crystal; symmetry; case; theory; result
Ga7P2Bi2Sb3; No. 160; at 4 GPa; r2SCAN; relative change in volume ΔV/V_0 -6.063 %
Hf4Ru5Li; No. 123; -; PBEsol; "stiffness matrix element C44 51.97 GPa; Poisson's ratio (Voigt–Reuss–Hill average) 0.318; longitudinal sound velocity v_l (polycrystalline) 4.729 km/s; isotropic aggregate V_S 2.442 km/s; Debye temperature from elastic constants 324.9 K"